First-principles data

Q: What does DFT (PBE) give for ordered Cd₀.₅Zn₀.₅Te(11-20) [#160] (thickness t = 4.4 Å)?
A: The electron affinity is 2.76 eV.

Q: What does DFT-LDA give for Ge(111) (H-terminated 6.6 Å slab)?
A: The electron affinity is 3.30 eV.

Q: What does PBE+D3(BJ) give for a sheet of InGaSe2 [R3m] (2 layers) (remark: doubtful)?
A: The electron affinity is 4.73 eV.

Experimentally, SiO2 (amorphous) has an electron affinity of 0.9 eV (298 K).
Q: What does DFT (PBEsol) give for alpha-cristobalite SiO₂(001) [#92] (thickness t = 7.0 Å)?
A: The electron affinity is 4.48 eV.

Task: estimate the DFT (PBE) result for CsCl-type CsBr(110) [#221] (thickness t = 9.0 Å).
Answer: electron affinity 1.27 eV

Task: estimate the DFT (PBEsol) result for the (010) surface of In2BrI [Amm2] (9.3 Å film).
Answer: electron affinity 3.67 eV

Task: estimate the DFT (PBE) result for a (110) thin film of InAs (t ≈ 11 Å, outermost As atoms replaced with Sb).
Answer: electron affinity 3.90 eV

Q: What does SCAN give for a sheet of SnPtS4?
A: The electron affinity is 4.78 eV.

When the (110) surface of GaSb (F-43m) is measured, the electron affinity is 4.06 eV (single crystal, (110) face, photoelectric threshold minus gap).
Task: estimate the DFT (PBEsol) result for the (110) surface of zinc-blende GaSb [F-43m] (8.6 Å film).
Answer: electron affinity 4.04 eV

As measured, the (110) surface of InSb (F-43m) has an electron affinity of 4.59 eV (single crystal, (110) face, photoelectric threshold minus gap).
Task: estimate the WC result for InSb(110) (thickness t = 11.7 Å).
Answer: electron affinity 4.09 eV

Task: estimate the DFT (PBE) result for ScInAl₂N₄(11-20) [#156] (thickness t = 8.3 Å).
Answer: electron affinity 3.31 eV

Task: estimate the r2SCAN+D3(BJ)-ATM result for SrCaZn₄P₄(010) [#12] (thickness t = 8.0 Å).
Answer: electron affinity 2.57 eV

Q: What does DFT (PBEsol) give for 2H-Si₀.₅Ge₀.₅(10-10) (H-terminated 16.9 Å slab)?
A: The electron affinity is 3.72 eV.

Task: estimate the DFT (r2SCAN) result for ordered Ge₀.₈Si₀.₂(100) [#12] (H-terminated 17.1 Å slab) (remark: doubtful: the cell's symmetry or starting geometry may have kept it from a lower structure).
Answer: electron affinity 3.44 eV

Q: What does hybrid DFT (HSE06) give for BAlP₂(11-20) [#160] (thickness t = 3.5 Å)?
A: The electron affinity is 3.78 eV.

Task: estimate the DFT (r2SCAN) result for Ga₃AsSb₂(110) [#36] (thickness t = 8.3 Å).
Answer: electron affinity 3.73 eV

Q: What does r2SCAN+rVV10 give for a free-standing 2D crystal of ordered HfS₀.₅Se₁.₅ [#6] (layer count 2) (remark: doubtful)?
A: The electron affinity is 5.12 eV.

Task: estimate the HSE03 result for the (11-20) surface of GaAl4P5 [R3m] (3.9 Å film).
Answer: electron affinity 3.62 eV

Task: estimate the hybrid DFT (HSE06) result for Li substituting for C in a sheet of C (1.39% Li) (remark: doubtful: the k-mesh, or the interpolation on it, may be too coarse).
Answer: electron affinity 3.50 eV

Task: estimate the HSE06@PBE result for a sheet of BiSbSeTe2 [R3m] (1 layer) (remark: doubtful).
Answer: electron affinity 3.98 eV

Q: What does PBE+D3 give for orthorhombic MgGeN₂(100) [#33] (thickness t = 13.8 Å)?
A: The electron affinity is 3.38 eV.

Q: What does DFT (PBEsol) give for CuPt-ordered In₀.₅Ga₀.₅Sb(11-20) (thickness t = 6.7 Å)?
A: The electron affinity is 4.60 eV.

Q: What does DFT (r2SCAN) give for the (001) surface of ScAlO3 perovskite [Pnma] (5.0 Å film)?
A: The electron affinity is 2.58 eV.

Task: estimate the WC result for I_Se (site 1 of 3) in a sheet of Sb₂Se₃ (with 5.56% iodine) (remark: doubtful).
Answer: electron affinity 4.33 eV

As measured, AlN (P63mc) has an electron affinity of 1.9 eV.
Task: estimate the HSE06@PBE result for the (10-10) surface of wurtzite AlN [P63mc] (13.5 Å film).
Answer: electron affinity 2.66 eV

Q: What does HSE06@PBE give for ordered Hf₀.₅Zr₀.₅O₂(100) [#119] (thickness t = 8.0 Å)?
A: The electron affinity is 2.04 eV.

Experiment gives NaI (Fm-3m) an electron affinity of 1.5 eV.
Q: What does hybrid DFT (HSE06) give for the (001) surface of NaI [Fm-3m] (12.8 Å film)?
A: The electron affinity is 1.91 eV.

Task: estimate the DFT (r2SCAN) result for rutile GeO₂(100) [#136] (thickness t = 4.4 Å).
Answer: electron affinity 5.77 eV

Task: estimate the DFT (r2SCAN) result for SnSi₂N₄(010) [#11] (thickness t = 4.6 Å).
Answer: electron affinity 5.63 eV

Experimentally, ZrO2 (phase not stated) has an electron affinity of 2.5 eV.
Task: estimate the RPBE result for anatase-type ZrO₂(110) [#141] (thickness t = 7.1 Å).
Answer: electron affinity 2.41 eV

Task: estimate the DFT-LDA result for a free-standing 2D crystal of Bi₂Te₂Se.
Answer: electron affinity 4.94 eV

Q: What does HSE06@PBE give for a free-standing 2D crystal of ordered Sn₀.₅Ge₀.₅Se [#26] (layer count 3) (remark: doubtful)?
A: The electron affinity is 4.01 eV.